Task: estimate the DFT (r2SCAN) result for the barium palladium zinc phosphide BaPdZnP$_2$ (space group I$\bar{4}$m2, tetragonal).
Answer: bulk elastic modulus 67 GPa

Task: estimate the DFT-PBE result for thortveitite-type scandium pyrogermanate.
Answer: ρ$_{calc}$ 4.08 g cm⁻³, decomposition energy (negative if stable) 0 meV/atom and atomisation energy per atom 5.93 eV/atom

Q: What does hybrid DFT (HSE06) give for the sodium cadmium sulfide Na$_2$CdS$_2$ (space group P3$_2$21, trigonal)?
A: The theoretical band gap is 2.7 eV.

Q: What does DFT (r2SCAN) give for the titanium vanadium boride TiVB$_4$ (space group I$\bar{4}$m2, tetragonal)?
A: The ρ$_{calc}$ is 4.86 g cm⁻³, the decomposition energy (negative if stable) is 21 meV/atom, the atomisation energy per atom is 6.61 eV/atom and the electronic density of states at the Fermi level N(E$_F$) is 0.29 per eV per atom.

Task: estimate the DFT-PBE result for LaCoAl$_4$ intermetallic (space group Pmma, orthorhombic).
Answer: ρ$_{calc}$ 4.63 g cm⁻³, decomposition energy (negative if stable) -20 meV/atom, atomisation energy per atom 4.35 eV/atom and electronic density of states at the Fermi level N(E$_F$) 0.24 per eV per atom
In the lab, it shows a density of 4.61 g/cm³ (orthorhombic).

Task: estimate the DFT (r2SCAN) result for PrMg$_4$Pd$_2$Pb intermetallic (space group I4/mmm, tetragonal) (remark: 4f moments left out; the magnetic order is undecided).
Answer: site magnetic moment (max.) 0.25 Bohr magnetons, saturation magnetic polarisation J$_s$ 0.00 T, magnitude of the spin polarization at the Fermi level 0.0 % and energy gain of the FM state over the most stable alternative spin configuration -6.2 meV per magnetic atom

Task: estimate the DFT (r2SCAN) result for the cesium gold bismuth fluoride Cs$_6$AuBiF$_2$ (space group Fm$\bar{3}$m, cubic).
Answer: formation energy -1.4 eV/atom

Q: What does DFT (r2SCAN) give for the lithium cobalt nitride Li$_{11}$Co$_2$N$_7$ (space group C2, monoclinic) (spin-paired calculation)?
A: The ρ$_{calc}$ is 2.57 g cm⁻³ and the atomisation energy per atom is 3.34 eV/atom.

Task: estimate the hybrid DFT (HSE06) result for lithium disulfide (space group I4/mcm, tetragonal).
Answer: formation energy -1.0 eV/atom

Q: What does r2SCAN+rVV10 give for LaCN$_2$ (space group R$\bar{3}$m, rhombohedral)?
A: The volume is 16 Å³/atom.

Task: estimate the DFT (r2SCAN) result for Ca2MgP2 (space group Cmc21).
Answer: magnetic moment per atom 0.0 μB/atom

Task: estimate the r2SCAN+U+rVV10 result for Mn(HF2)2 (space group #70).
Answer: volume 9 Å³/atom